DFT results

At the DFT-r2SCAN level, a lithium interstitial defect (Li_i) in monoclinic hafnia (total spin moment of 1 μB in the 0 charge state and 0 μB in the -1 charge state) (remark: one charge is never the lowest (negative U); one charge would lose its carrier to a band; such energies were too low in their lab check) shows a vertical photoionization energy for electron emission from charge state -1 of 0.73 eV. At the DD-r2SCAN level, interstitial H next to interstitial N in 4H-SiC in P63mc (in its lowest form at each charge) (remark: not checked against measurements) shows a relaxation volume of the defect with charge 0 of 12.6 Å³, a rate of change of formation energy with (001) in-plane biaxial tensile strain at charge 0 of -385 meV/%, a rate of change of the formation energy with uniaxial-stress tensile strain along [100], q = 0, lowest value over orientations of -214 meV/% and a strain derivative of the defect formation energy for uniaxial stress along [100] (tensile strain positive), charge state 0, maximum over defect orientations of -33 meV/%. According to PBE0-D3(BJ)//ωB97X-D3(BJ), the gas-phase dissociative electron attachment e⁻ + HfCpH → HfCp + H⁻ (remark: not checked against measurements; a ground state's spin is unsure; a structure keeps a stray imaginary mode) has a thermodynamic threshold (T = 0 K) of 2.42 eV. According to ωB97M-V//ωB97X-D3(BJ), CHFCl⁺ formation from gaseous CHF2Cl⁺ by neutral loss of F (remark: not checked against measurements; may be wrong, to judge by measurements) has a reaction energy for dissociation at 0 K of 1.53 eV. At the DFT-r2SCAN level, an O atom (bonded to 2 In and 1 Ga; 3.98 Å from the defect) at interstitial H (charge +1; as a hydroxyl; nearest metals Zn at 2.4 Å, Ga at 2.5 Å, Ga at 2.6 Å, In at 2.8 Å and In at 3.0 Å) in a-InGaZnO4 (low density, 4.75 g/cc) (remark: such values missed their lab check; a learned potential made the glass; includes a lasting rearrangement of the glass) shows a ¹⁷O quadrupolar coupling constant C_Q of -5.12 MHz and an electric field gradient asymmetry parameter of 0.87. According to RPBE-D3//r2SCAN+rVV10, SiH3(NMe2) adsorbed on bare Si(100), with buckled dimers (p(2×2)) (intact molecule, surface coverage 0.85 nm^-2) (remark: the same calculation in r2SCAN+rVV10 missed its lab check; at best metastable, as a reacted form is lower in r2SCAN+rVV10) has an adsorption energy E_ads (negative = exothermic) of -1.44 eV. At the PBEsol ΔSCF on r2SCAN+rVV10 geometries level, a Br atom (in BBr2; bonded to B) of reacted BBr3 (split into BBr2 (on Cu) and Br (on Cu)) on bare Cu(111) (coverage 1.14 per nm²) (remark: not checked against measurements; other products may be lower) shows a Br 3d5/2 core-electron binding energy shift (ΔCEBE) relative to Br bound to B in an isolated BBr3 molecule once the adsorbate-free substrate's work function is added of -2.52 eV. According to scalar-relativistic r2SCAN, the krypton–lead neutral-atom pair in isolation (most stable electronic state found within the spin-unrestricted approach) has a spin-squared expectation value ⟨S²⟩ at 2.4 Å of 2.01, a spin-squared expectation value ⟨S²⟩ at 2.6 Å of 2.01, a spin-squared expectation value ⟨S²⟩ at 2.8 Å of 2.01, a spin-squared expectation value ⟨S²⟩ at 3 Å of 2.01 and a spin-squared expectation value ⟨S²⟩ at 3.25 Å of 2.01.